Computed values

We ran r²SCAN on r²SCAN+rVV10 geometries on reacted C2F4 (turned into C2HF4O (with OH from the slab, on Si)) on SiO2(101) (α-cristobalite, single SiOH: 4.9 nm⁻²) (adsorbed at a surface density of 0.61 × 10¹⁴ per cm²) (remark: other products may be lower) and found that its shift of the vacuum level by the adsorbate (relative to the adsorbate-free surface) is 0.29 eV.
We ran r²SCAN on r²SCAN+rVV10 geometries on intact adsorbed N2O on hydroxylated monoclinic HfO2(-111), with 2.3 terminal OH and 2.3 bridging OH per nm² (coverage 0.76 per nm²) and found that its shift of the vacuum level by the adsorbate (relative to the adsorbate-free surface) is -0.15 eV.